[WC] MnSe (Cmc21) (remark: doubtful): average electron effective mass = 1.69 m_e
[rVV10] YIn2GaO6 (P-6m2): average electron effective mass = 0.19 m_e
[PBE+D4] ZnHgBr4, isolated sheet, +1.2% biaxial strain in its plane (remark: doubtful): average electron effective mass = 0.47 m_e
[GGA-PBE] double perovskite Ba2YNbO6: average electron effective mass = 0.62 m_e
[GGA-PBEsol] GeHf2N4 (Pm): average electron effective mass = 0.41 m_e
[GGA-PBEsol] Pb2HfZrO6 (P4mm), +2% biaxial strain in the (100) plane: average electron effective mass = 0.33 m_e
[r²SCAN] Al8As7Sb (Pm), -1.2% uniaxial strain along [010] (remark: doubtful): average electron effective mass = 0.31 m_e
[LAK] Ca2TiSnO6 (P4/mmm): average electron effective mass = 0.73 m_e
[r²SCAN] Sc2TaBiO8 (I-4), on the lattice of Sc2TaNbO8: average electron effective mass = 1.21 m_e
[GGA-PBEsol] PbZnS2 (P3m1): average electron effective mass = 0.41 m_e
[r²SCAN] Sc2InGaO6 (R3), +3% uniaxial strain along [1-100], other dimensions held: average electron effective mass = 0.43 m_e
[DFT-LDA] Pb3ZrTi2O9 (P4mm), -1% uniaxial strain along [001]: average electron effective mass = 0.77 m_e
[optB88-vdW] In2Al5BN8 (P3m1): average electron effective mass = 0.31 m_e
[GGA-PBEsol] Sr2ZrSnO6 (I4/m), +1.5% biaxial strain in the (001) plane: average electron effective mass = 0.50 m_e
[optB88-vdW] W2Mo2Te5SSe2 (Cm) (remark: doubtful): average electron effective mass = 0.55 m_e
[GGA-PBE] NaCuH2S2 (Pccm), -1% biaxial strain in the (010) plane: average electron effective mass = 0.34 m_e